HfZrO4 [Pmmn], (010) surface, 7.2 Å film
functional: HSE06@PBE
computed band gap: 5.47 eV

cubic Li₂AgCd [F4̄3m], (100) surface, 9.2 Å film
functional: PET-OMAD-S (machine-learned potential)
surface energy: 0.74 J/m2

orthorhombic AlB₂N₂P [Imm2]
functional: DFT (PBEsol)
formation energy: -0.70 eV/atom

tetragonal LiRhO₂ [I4₁/amd], zinc-for-lithium substitution, 1 in 8
functional: DFT (PBE)
remark: doubtful
net spin moment of the cell: 0.223 μB
largest spin moment on one atom: 0.129 μB